Calculated properties

Q: What does r2SCAN+rVV10 give for a single Al atom adsorbed at the B step edge (triangular microfacet) of Os(0001)?
A: The d(Os)_min at the bottom of the step is 2.53 Å, the q_Bader at the step foot is 1.39 e and the unsigned Hirshfeld atomic spin moment at the foot of the step is 0.00 Bohr magnetons.